DFT results

With hybrid DFT (HSE06), we obtain for F at the O position (3-fold site) in rhombohedral SrMgS2O8 (R-3) (substituted fraction x = 1/24) a calculated maximum gap around the Fermi energy of 3.455 eV, a calculated HOMO-LUMO energy gap ΔE_HL of 2.860 eV, a net spin magnetization integrated over the cell of 1 Bohr magnetons and a maximum spin magnetic moment on a single atom of 0.164 Bohr magnetons.

With DFT (r2SCAN), we obtain for the neutral O interstitial in rhombohedral Pt4CuAl7 (R3m) (calculated in a cell of 48 atoms) a largest displacement of a host atom of 0.518 angstrom.

With DSH, we obtain for a neutral Nb-on-Sc antisite in Sc2AlNbO7 (Cm) (33-atom cell) a calculated maximum gap around the Fermi energy of 3.892 eV, a calculated HOMO-LUMO energy gap ΔE_HL of 3.149 eV, a net spin magnetization integrated over the cell of 2 Bohr magnetons and a maximum spin magnetic moment on a single atom of 1.129 Bohr magnetons.

Calculations on La at the Ti position (site 2 of 2) in tetragonal TiAl3 (titanium trialuminide) (I4/mmm) (doped with 25% lanthanum) with DFT (r2SCAN) yield a unit-cell parameter a of 3.922 angstrom, a c of 36.48 angstrom, an average distance from the dopant site to its 12 nearest neighbors of 3.390 angstrom and a change in cell volume per atom of 12.48 %.

With DFT-LDA, we obtain for Cu substituting for Ga in MnGaGe (P4/nmm) (1 in 8) a density of electronic states g(E) within roughly 0.4 eV on either side of the Fermi level of 0.493 states/eV per atom, a spin polarization near E_F of -10.10 %, a net spin magnetization integrated over the cell of 16.01 Bohr magnetons and a maximum spin magnetic moment on a single atom of 2.239 Bohr magnetons.

Calculations on rhombohedral Al4NP3 (R3m) with DFT (r2SCAN) yield a unit-cell parameter a of 3.688 angstrom and a c of 36.38 angstrom.

With DFT (PBEsol), we obtain for rhombohedral ordered Cd0.8Zn0.2O (R3m) a lowest optical phonon frequency at Γ (imaginary shown as negative) of 27.04 cm-1.

Calculations on orthorhombic ordered Sn0.6Si0.2Ge0.2 (Imm2) with DFT (r2SCAN) yield a formation energy per atom of 0.09 eV per atom.

With DFT (r2SCAN), we obtain for rhombohedral KRhTe2 (R-3m) a unit-cell parameter a of 4.107 angstrom and a c of 23.13 angstrom.

Calculations on the (11-20) rhombohedral Hf2CSn surface (R3m) (d_slab = 9.9 Å) with r2SCAN+SOC yield a WF of 3.62 eV.

With HSEsol, we obtain for Ga8N2AsP3Sb2 (C2) (remark: doubtful: it includes the strain energy of another functional's geometry) a mixing energy relative to Ga4NAs2Sb and Ga4NP2Sb in the I-42m structure of -0.187 meV per atom.

Calculations on the (110) surface of Ti5Pd (P4/mmm) (6.1 Å film) with DFT (PBEsol) yield a WF of 4.01 eV.

With r2SCAN+SOC, we obtain for the (10-11) rhombohedral Ru6Pt surface (R-3m) (d_slab = 9.3 Å) a surface energy γ of 2.90 J/m2.

Calculations on the (100) orthorhombic Co3Al2B2 surface (Cmmm) (d_slab = 5.8 Å) with DFT (r2SCAN) (remark: doubtful: the cells may differ in a second way, such as a distortion that only some of them made, so their differences needn't come from the stated change) yield a density of electronic states g(E) within roughly 0.2 eV on either side of the Fermi level of 0.507 states/eV per atom and a spin polarization near E_F of -3.98 %.

Calculations on a neutral missing Pd atom (site 1 of 4) in monoclinic La3Pd8Cu (Cm) (calculated in a cell of 36 atoms) with DFT (PBEsol) yield a density of electronic states g(E) within roughly 0.4 eV on either side of the Fermi level of 0.460 states/eV per atom.

Calculations on trigonal WMo2S3Se3 (P3m1) with HSE06+D3(BJ) yield a calculated maximum gap around the Fermi energy of 1.245 eV and a calculated HOMO-LUMO energy gap ΔE_HL of 1.245 eV.

Calculations on monoclinic Mg4La4N4S3O (Cm) with DFT (PBEsol) yield a volume of 18.6 Å³ per atom.

With optB86b-vdW, we obtain for VFe4Al3 (P4/mmm) (remark: doubtful: the average over energy may be far from the value at the Fermi level itself, and can even change the other way) a spin polarization near E_F of -40.54 %.

With MS1, we obtain for As at the Se position in triclinic K2SnSeTe (P-1) (substituted fraction x = 1/6) (remark: doubtful: the moment doesn't fit the electron count, so bands are partly filled on this k-mesh) a calculated maximum gap around the Fermi energy of 0.741 eV and a calculated HOMO-LUMO energy gap ΔE_HL of 0.000 eV.

With DFT (r2SCAN), we obtain for a neutral Ru vacancy in MnRuIrGe (F-43m) (32-atom cell) a density of electronic states g(E) within roughly 0.4 eV on either side of the Fermi level of 0.468 states/eV per atom, a spin polarization near E_F of 77.29 %, a net spin magnetization integrated over the cell of 30.57 Bohr magnetons and a maximum spin magnetic moment on a single atom of 3.796 Bohr magnetons.

With sX-LDA, we obtain for trigonal Hg4Zn2Se3Te3 (P3m1) a calculated HOMO-LUMO energy gap ΔE_HL of 0.000 eV.

Calculations on tetragonal Mg3NbIr4 (P4/mmm) with r2SCAN+SOC yield a density of electronic states g(E) within roughly 0.4 eV on either side of the Fermi level of 0.249 states/eV per atom.

With DFT-LDA, we obtain for Pb at the Pd position in cubic PdCu3N (copper palladium nitride) (Pm-3m) (substituted fraction x = 1/8) (remark: doubtful: it includes the strain energy of another functional's geometry) a substitution energy of 2.06 eV.

In experiments on Ag3Sn (Pmmn), the band gap is 0 eV (a metal, no gap). With PBEsol+D3, we obtain for Ag3Sn (P63/mmc) a calculated band gap E_g of 0.00 eV.

With rev-vdW-DF2, we obtain for the (100) monoclinic Ag2In3 surface (C2/m) (d_slab = 4.5 Å) (remark: doubtful: it includes the strain energy of another functional's geometry) a surface energy γ of 0.61 J/m2.

Calculations on the (110) tetragonal ordered Ba0.75Ca0.25 surface (P4/mmm) (d_slab = 16.9 Å) with r2SCAN+SOC yield a surface energy γ of 0.36 J/m2.

With HSE12, we obtain for Al at the Ga position (4-fold site) in orthorhombic SrRh2Ga2 (Cmme) (substituted fraction x = 1/12) a density of electronic states g(E) within roughly 0.4 eV on either side of the Fermi level of 0.292 states/eV per atom.

With DFT (r2SCAN), we obtain for a neutral missing Al atom in hexagonal SrAg2Al3 (P6/mmm) (calculated in a cell of 36 atoms) a density of electronic states g(E) within roughly 0.4 eV on either side of the Fermi level of 0.311 states/eV per atom.

Calculations on a neutral Al-on-Pd antisite defect in hexagonal Ta2PdAl3 (P63/mmc) (36-atom supercell, elemental reference states) with DFT (r2SCAN) yield a formation energy of 1.27 eV.

Calculations on the (110) tetragonal Ta4WCr surface (P4/mmm) (d_slab = 6.7 Å) with DFT (PBEsol) yield a density of electronic states g(E) within roughly 0.2 eV on either side of the Fermi level of 1.249 states/eV per atom.

Calculations on Ru substituting for Fe (site 2 of 2) in LiFeO3 (P1) (1 in 6) with DFT (r2SCAN) (remark: not the ground state; doubtful) yield a substitution energy of 0.85 eV.

With DFT (PBEsol), we obtain for rhombohedral HNiOCl (R3m) a magnetic moment of 0.50 μ_B/atom.